Simulation summary

triclinic WReS4 (P-1), sheet, 1 layer thick by HSE06+D3(BJ) -> calculated band gap 0.52 eV
tetragonal SrGaAlSe4 (P4/nbm), (101) face, 7.2 Å slab by HSE12 -> calculated band gap 3.22 eV
tetragonal Au5Zn4Ge (P4/mmm), (110) face, 9.1 Å slab by HISS -> calculated band gap 0.00 eV
hexagonal TaSn2 (P6_222), (0001) face, 7.4 Å slab by r2SCAN+SOC -> calculated band gap 0.00 eV
tetragonal ordered Mg0.5Zn2.5Hf2 (P4/mmm), (110) face, 9.1 Å slab by r2SCAN -> calculated band gap 0.00 eV
Fe5Si (Cmmm), (010) surface, 17.7 Å film by HSEsol -> calculated band gap 0.00 eV
Mg8Bi (I4/mmm), (100) surface, 9.7 Å film by r2SCAN -> calculated band gap 0.00 eV
monoclinic Mg2CdO3 (C2/c) by ωB97X -> calculated band gap 8.01 eV